{"compound": "In₂Ni₄Au₃", "space_group": "C2/m", "method": "vdW-DF3-opt1", "mean density of states in a window of roughly ±0.2 eV centred on E_F [states/eV per atom]": 0.512}
{"compound": "Ta₂WS₂Te₄", "space_group": "P3m1", "method": "r2SCAN+D3(BJ)", "mean density of states in a window of roughly ±0.2 eV centred on E_F [states/eV per atom]": 0.846}